Compound  Case  Functional  Remark  Distance from the attacked In to the leaving O [Å]  Distance from the attacked In to the molecule's attacking H [Å]  Distance from the molecule's attacking H to the transferred H [Å]  Distance from the leaving O to the transferred H [Å]
amorphous InGaZnO4  reaction In-O + H2 → In-H + H-O of one molecule with one In-O bond, at one 2.19 Å bond picked as typical, with the attacked In bonded to 6 O, and the leaving O to 4 In at angles of 108°, 112° and 139° to the bond, with the molecule beside it, before it reacts  r2SCAN+rVV10  a learned potential made the glass  2.17  2.87  0.75  2.55